{"compound": "amorphous InGaZnO4", "system": "O atom (bonded to 2 Ga and 1 Zn at 1.82 to 1.99 Å), defect-free, quenched sample 1", "method": "r²SCAN with semicore states", "remark": "such values missed their lab check; a learned potential made the glass", "quadrupole coupling C_Q of ¹⁷O [MHz]": 5.36}